First-principles data

At the HSE06 ΔSCF on r2SCAN+rVV10 geometries level, a C atom (bonded to H, C and N; one of 2 alike) of intact adsorbed imidazole on dried a-SiO2 slab with a free OH coverage of 1.4 nm⁻² and strained Si exposed at the surface (θ = 0.69 nm⁻²) (remark: not checked against measurements; one small patch, and a learned potential made the glass; the surface is metastable, as it has a lower form) shows a core-level C 1s binding-energy shift (relative to C bonded to H, C and N in gaseous imidazole, a mean over 2 such atoms) of 1.62 eV.

According to PBEsol ΔSCF on r2SCAN+rVV10 geometries, a C atom (in C3H9Si; bonded to 3 H and Si; C-Si 1.87 Å) of reacted SiMe3Cl (split into C3H9Si (on O) and Cl (on Zr)) on ZrO2(001) (monoclinic, fluorinated, bridging F: 7.5 nm⁻²) (θ = 0.93 nm⁻²) (remark: not checked against measurements; other products may be lower) has a core-level C 1s binding-energy shift (relative to C bonded to 3 H and Si in gaseous SiMe3Cl) of -0.66 eV.

According to HSE06 ΔSCF on r2SCAN+rVV10 geometries, a C atom (bonded to 2 H, C and Al; C-C 1.54 Å, C-Al 1.96 Å) of intact adsorbed AlEt3 on amorphous HfO2 bearing 6.7 fluorine atoms per square nanometer (θ = 0.84 nm⁻²) (remark: not checked against measurements; one small patch, and a learned potential made the glass; the surface is metastable, as it has a lower form) has a core-level C 1s binding-energy shift (relative to C bonded to 2 H, C and Al in gaseous AlEt3) of -0.88 eV.